Computed values

optB86b-vdW on r2SCAN geometries gives ruthenium diffusion via vacancies in IrO2 (space group P42/mnm, no. 136) (on Ir's site, paired with a vacancy of Ir) (remark: the same calculation in r2SCAN missed its lab check; a lower path may be missing) an activation energy of diffusion at a fixed vacancy concentration of 4.34 eV. r2SCAN+rVV10//rev-vdW-DF2 gives SiH3CH2CHCH2(ads) → CH2CHCH2(ads) + SiH3(ads) on IrSi(011) with Si termination, axes b < a < c (remark: not checked against measurements; a pose with a barely broken bond is lower) a reaction energy (each species adsorbed separately) of -1.68 eV. DFT-PBEsol predicts that Ag on Pt's site in Pt (space group Fm-3m) (remark: this method missed its lab check) has a relaxation volume of 1.0 Å³, a slope of the formation energy with tensile biaxial strain in the (111) plane of -14 meV/% and a slope of the formation energy with tensile strain under uniaxial stress along [100] of -3 meV/%. PBE0-D3(BJ)//ωB97X-D3(BJ) gives BBr3 + N2H4 → BBr2NHNH2 + HBr (gas-phase protonolysis) (remark: the same calculation in ωB97M-V missed its lab check on activation energies) an activation enthalpy at 298 K (from separated reactants, singlet path) of -29.4 kJ/mol.